reaction Ir(EtCp)(chd)* → Ir(cyclo[C(CHCH3)CHCHCHCH])(chd)* + H* on Ir(211) precovered with 7.7 O per nm², 1.82 nm² cell, chd: 1,3-cyclohexadiene
functional: harmonic transition-state theory on optB88-vdW//rev-vdW-DF2
remark: the same calculation in rev-vdW-DF2 missed its lab check on clean surfaces' barriers; an adsorbate's ring lies on the surface, and has nearly left its metal; DFT didn't follow the whole path; may be too fast, as any rise to the separated fragments isn't counted
log10 of the forward rate constant in s⁻¹ at 200 °C: 4.7
log10 of the forward rate constant in s⁻¹ at 300 °C: 6.2
log10 of the forward rate constant in s⁻¹ at 400 °C: 7.2

zinc-blende Si0.5Ge0.5, nickel dopant on a silicon site, ordered alloy, paramagnetic S = 1/2 centre, net charge +1, ~C3v
functional: HSE06
remark: sensitive to the k-mesh
N↑ − N↓ summed over all Ge atoms: 0.21 electrons
N↑ − N↓ summed over all Ni atoms: 0.69 electrons
N↑ − N↓ summed over all Si atoms: 0.10 electrons

Os adatom on W(110)
functional: RPBE
remark: the same calculation in r2SCAN+rVV10 missed its lab check on metal adatoms
energy change on adsorbing an isolated atom on the surface (negative if bound): -7.261 eV

sapphire (aluminium oxide), carbon–hydrogen complex (C_O–H_i), total magnetic moment 0 μB for q = +3 and 1 μB for q = +2, metastable configuration at q = +2
functional: HISS
remark: it has rearranged away from the named sites; one charge is never the lowest (negative U)
generalised configuration coordinate offset ΔQ between the +3 and +2 charge states: 3.52 amu^½ Å
ΔR_max between charge states +3 and +2: 0.66 Å

bare Cu(100) slab, one impact of a neutral 25 eV Ar atom, normal incidence, aim line 0.95 Å off one topmost Cu and 1.75 Å off a second topmost Cu, 0 K
functional: PBEsol molecular dynamics
remark: not checked against measurements; one trajectory, not a mean
maximum depth d_max of Ar below the topmost host atom (negative above it): -0.44 Å
greatest recoil energy of any of the slab's atoms: 9.24 eV

product complex of the gas-phase silylation Ir(cod)Cp + SiH4 → Ir(SiH3)(cod) + CpH, singlet; cod: 1,5-cyclooctadiene
functional: ωB97M-V//ωB97X-D3(BJ)
remark: not checked against measurements
H(298 K) − ΣH(free reactants, 298 K): -12.8 kJ/mol

fragmentation of surface-bound Ni(cyclo[CCHCHCHCH])(CH2CHCH2) into Ni(CH2CHCH2) and cyclo[CCHCHCHCH] adsorbates on aluminum-terminated NiAl(100)
functional: harmonic transition-state theory on r2SCAN+rVV10//rev-vdW-DF2
remark: the same calculation in rev-vdW-DF2 missed its lab check on barriers; an adsorbate's ring lies on the surface, and has nearly left its metal; the saddle has no imaginary mode on a rigid slab; close to its periodic image, so may depend on the cell's size
log10 of the forward rate constant in s⁻¹ at 200 °C: 5.1
log10 of the forward rate constant in s⁻¹ at 300 °C: 6.5
log10 of the forward rate constant in s⁻¹ at 400 °C: 7.6

gaseous TiH2Cp2
functional: ωB97X-D3(BJ)
molecular dipole moment: 2.23 D

missing O atom near the interface of amorphous Al2O3 with amorphous SiO2, depth in a-Al2O3 = 2.6 Å, relative to interface 1
functional: r2SCAN
remark: one site in one model; one charge is only metastable; the glass itself may hold the carrier; the same calculation in HSE06 missed its lab check
thermodynamic charge-state transition energy (0/-1) measured from the valence band top of amorphous Al2O3: 5.05 eV
thermodynamic charge-state transition energy (0/-2) measured from the valence band top of amorphous Al2O3: 4.59 eV

HfO2 on SiO2/Si(110), O atom (bonded to 1 Si at 1.64 Å and 2 Hf at 2.14 to 2.20 Å; 2.4 Å from the defect's centre; 0.6 Å into the amorphous SiO2 from the SiO2/HfO2 interface nearest the channel's upper face) at an O vacancy (charge 0; 1.5 Å into the amorphous HfO2 from the SiO2/HfO2 interface nearest the channel's upper face) in a stack
functional: HSE06 ΔSCF
remark: atoms' shifts narrowly missed their lab check; one small model of the interface
O 1s core-level shift (CLS) referenced to the same atom in the defect-free cell: 0.30 eV

non-crystalline In-Ga oxide of metal composition In:Ga = 3:1, In atom (bonded to 5 O; to 6 O without the defect; 2.51 Å from the defect) at an O vacancy holding two H (charge +2; as one H on metal and a hydroxyl; the missing O was bonded to 4 In; nearest metals In at 2.2 Å, In at 2.2 Å, In at 2.2 Å, In at 2.7 Å and In at 3.8 Å)
functional: HSE06 on r2SCAN geometries
remark: such values missed their lab check, which had only other elements; a learned potential made the glass
¹¹⁵In quadrupolar coupling constant C_Q: 317 MHz

cubic indium monophosphide (F-43m), interstitial H at the core of the 90° Shockley partial dislocation with In core atoms, Burgers vector 1/6⟨112⟩, line along ⟨110⟩, glide plane (111), core structure: glide set, with the double-period reconstruction, one defect per 16.7 Å of line
functional: r2SCAN
distance between hydrogen and its closest atom in the bulk, charge +1: 1.42 Å
q_Löwdin(H), bulk, defect charge +1: -0.02 e